| Crystal | Space group | Method | Volume [A^3/atom] |
|---|---|---|---|
| Au1 Ga3 La1 | I4mm, No. 107 | mBEEF | 20.2 |
| Ag1 Al1 F6 Tl2 | Fm-3m, No. 225 | r²SCAN | 15.2 |